First-principles data

Q: What does DFT-PBEsol give for Cl6CsNaSn2 (#146)?
A: The lowest optical-branch frequency at the BZ center (negative for an imaginary mode) is 40.44 1/cm, the direction-averaged optical dielectric constant is 4.034, the n∞ (orientational average) is 2.009 and the extraordinary minus ordinary refractive index is -0.009.

Q: What does PET-OMAD-S (machine-learned potential) give for Al3As2P (#44)?
A: The volume is 22.0 Å^3/atom.